Computed values

| Compound | Symmetry | Theory | Result |
|---|---|---|---|
| beryllia | P4_2/mnm | r²SCAN | ab-plane effective electron mass 0.62 m0; electron effective mass along [001] 0.55 m0 |
| CsLuCdTe3 | Cmcm | r2SCAN+rVV10 | effective electron mass in the a direction 0.19 m0; electron effective mass along [001] 1.0 m0; electron mass parallel to the b-axis 4.0 m0 |
| RaSnF4 | P4/nmm | r2SCAN+rVV10 | ab-plane effective electron mass 0.44 m0; electron effective mass along [001] 21 m0 |
| K2CaMgP2 | Ibam | r2SCAN+rVV10 | electron effective mass along [001] 0.26 m0; effective electron mass in the a direction 0.28 m0; electron mass parallel to the b-axis 0.38 m0 |
| RbAg2BiBr6 | R3 | r2SCAN+rVV10 | ab-plane effective electron mass 0.63 m0; electron effective mass along [001] 1.8 m0 |
| ZrGeF6 | P2/c | r2SCAN+rVV10 | conduction-band effective mass at 11° from the c axis 2.9 m0; effective mass of electrons at an angle of 11° to the normal of the (100) plane 12 m0; electron mass parallel to the b-axis 48 m0 |
| orthorhombic perovskite terbium orthoferrite | - | r2SCAN+U | effective electron mass in the a direction 2.1 m0; electron effective mass along [001] 5.4 m0; electron mass parallel to the b-axis 6.7 m0 |
| PrBr2 | R3m | r2SCAN+rVV10 | ab-plane effective electron mass 1.2 m0; electron effective mass along [001] 9.9 m0 |
| RePCl9 | P-1 | r2SCAN+rVV10 | electron effective mass me* at 18° to [011] 14 m0; electron effective mass me* at 20° to [10−1] 24 m0 |
| K2Li2ThS4 | C2/m | r²SCAN | electron effective mass along [001] 0.73 m0; electron mass parallel to the b-axis 0.76 m0; electron effective mass perpendicular to the bc plane 39 m0 |
| SrSmCuTe3 | Cmcm | r2SCAN+rVV10 | effective electron mass in the a direction 0.29 m0; electron effective mass along [001] 0.93 m0; electron mass parallel to the b-axis 0.99 m0 |
| C11H14BrNO3S | P-1 | r2SCAN+rVV10 | electron effective mass me* at 28° to [110] 4.3 m0; electron effective mass me* at 8° to [1−10] 7.0 m0; electron effective mass me* at 8° from the (001) normal 21 m0 |